First-principles data

compound & symmetry & system & functional & result \\
\hline
TaMnO$_2$F$_4$ & No. 123 & 1 + 1 superlattice & r²SCAN+rVV10 & density of states within about 0.4 eV of the Fermi energy 0.116 states/eV per atom; spin polarization near E$_F$ 52.44 %; largest local spin magnetic moment μ$_{spin}$ 3.656 μ_B \\
Zr$_4$Ag & No. 139 & - & DFT-LDA & density of states within about 0.4 eV of the Fermi energy 1.025 states/eV per atom \\